First-principles data

At the r²SCAN level, Zn2Ca [Imma, no. 74] shows a density of 4.59 g/cm³, an energy above competing phases of -35 meV/atom, a cohesive energy of 1.99 eV/atom and a states at Fermi level of 0.46 per eV per atom.
At the r²SCAN+D4 level, NbO2Cl2 [P-1, no. 2] shows a density of 3.47 g/cm³ and an energy above competing phases of 25 meV/atom.
At the r²SCAN level, Pd5InS [P4/mmm] shows a density of 10.19 g/cm³, an energy above competing phases of 13 meV/atom, a cohesive energy of 4.11 eV/atom and a states at Fermi level of 0.45 per eV per atom.
According to r²SCAN, CaLiB [Pnma, no. 62] has a density of 1.52 g/cm³, a cohesive energy of 3.33 eV/atom and a states at Fermi level of 0.437 per eV per atom.
At the r²SCAN level, Pb2MgMoO6 [R3] shows a density of 8.21 g/cm³, an energy above competing phases of 50 meV/atom and a cohesive energy of 4.98 eV/atom.
At the r²SCAN+D4 level, ScSbO3 [R-3, no. 148] shows a density of 4.41 g/cm³ and an energy above competing phases of 47 meV/atom.
According to r²SCAN+rVV10, SnBrCl [P2_1/c, no. 14] has a density of 4.67 g/cm³ and a cohesive energy of 3.12 eV/atom.
According to r²SCAN, LaPaN2Se [Amm2] has a density of 7.67 g/cm³, an energy above competing phases of -27 meV/atom and a cohesive energy of 6.57 eV/atom.
At the r²SCAN+rVV10 level, Au2Ca2SiAs [P-6m2, no. 187] shows a density of 7.28 g/cm³, an energy above competing phases of 34 meV/atom, a cohesive energy of 4.15 eV/atom and a states at Fermi level of 0.33 per eV per atom.
According to PBE0, BaNdO4B [P-62m, no. 189] has a density of 5.55 g/cm³.
At the GGA-PBE level, Bi2PbO4 [R-3m, no. 166] shows a density of 7.91 g/cm³, an energy above competing phases of 79 meV/atom and a cohesive energy of 4.01 eV/atom.
At the r²SCAN+D4 level, ICl [Pnma, no. 62] shows a density of 4.07 g/cm³ and an energy above competing phases of 17 meV/atom. When ICl (β, P21/c) is measured, the density is 3.66 g/cm³ (273 K).
According to r²SCAN, CdCN2 [R-3m, no. 166] has a density of 4.79 g/cm³, an energy above competing phases of -13 meV/atom and a cohesive energy of 4.59 eV/atom.
According to GGA-PBEsol, IrMg2H2 [Cmcm, no. 63] has a density of 6.21 g/cm³ and a states at Fermi level of 0.14 per eV per atom.
At the r²SCAN+rVV10 level, NbKB2O6 [Cc, no. 9] shows a density of 3.21 g/cm³, an energy above competing phases of 30 meV/atom and a cohesive energy of 6.46 eV/atom.
At the r²SCAN+rVV10 level, BiSbCl4 [P2_1, no. 4] shows a density of 4.44 g/cm³ and a cohesive energy of 2.70 eV/atom.
At the r²SCAN level, TlTiS2 [R-3m] shows a density of 6.10 g/cm³, an energy above competing phases of 20 meV/atom, a cohesive energy of 4.36 eV/atom and a states at Fermi level of 0.59 per eV per atom.
At the r²SCAN+rVV10 level, V3S [I-42m] shows a density of 6.19 g/cm³, an energy above competing phases of 22 meV/atom, a cohesive energy of 5.12 eV/atom and a states at Fermi level of 0.75 per eV per atom.
According to r²SCAN+rVV10, SnIn3La3Te7 [R3, no. 146] has a density of 5.89 g/cm³, an energy above competing phases of 110 meV/atom and a cohesive energy of 4.04 eV/atom.
At the r²SCAN+rVV10 level, ZnB2O4 [Ibam, no. 72] shows a density of 3.56 g/cm³, an energy above competing phases of 101 meV/atom and a cohesive energy of 5.96 eV/atom. In the lab, ZnB2O4 (phase not stated) shows a density of 4.2 g/cm³ (single crystal).
At the GGA-PBEsol level, RhYP [P-6m2, no. 187] shows a density of 6.84 g/cm³ and a states at Fermi level of 0.58 per eV per atom.
At the r²SCAN level, Ti2CaLi2N4 [I4_1/acd, no. 142] shows a density of 2.92 g/cm³ and an energy above competing phases of 90 meV/atom.
According to r²SCAN+rVV10, PdSrBa [R3, no. 146] (spin polarization neglected) has a density of 4.88 g/cm³, a cohesive energy of 3.27 eV/atom and a states at Fermi level of 0.397 per eV per atom.
At the GGA-PBE level, YLaTe [I4/mmm, no. 139] shows a density of 6.46 g/cm³, an energy above competing phases of 104 meV/atom, a cohesive energy of 4.57 eV/atom and a states at Fermi level of 1.09 per eV per atom.
According to r²SCAN, VSrO3F [Pnma, no. 62] has a density of 3.71 g/cm³ and a cohesive energy of 5.79 eV/atom.
At the r²SCAN level, NaCuO2 [C2/m] shows a density of 4.32 g/cm³ and a cohesive energy of 3.82 eV/atom.
According to r²SCAN, LiCs2PS4 [Cmc2_1, no. 36] has a density of 3.06 g/cm³, an energy above competing phases of 30 meV/atom and a cohesive energy of 3.45 eV/atom.
At the r²SCAN level, RbFeCoH6 [P3m1] shows a density of 2.40 g/cm³, an energy above competing phases of 113 meV/atom and a cohesive energy of 2.71 eV/atom.
According to r²SCAN, CuPtSi [Pnma, no. 62] has a density of 11.04 g/cm³, an energy above competing phases of 69 meV/atom and a states at Fermi level of 0.28 per eV per atom.
According to r²SCAN, PtPdS2 [P4_2/m, no. 84] has a density of 8.74 g/cm³ and a cohesive energy of 4.41 eV/atom.
According to r²SCAN, CuSeCl7 [P1, no. 1] has a density of 2.53 g/cm³, an energy above competing phases of 55 meV/atom and a cohesive energy of 2.18 eV/atom.
At the r²SCAN level, BaPoF6 [R-3] shows a density of 6.20 g/cm³, an energy above competing phases of 57 meV/atom and a cohesive energy of 4.24 eV/atom.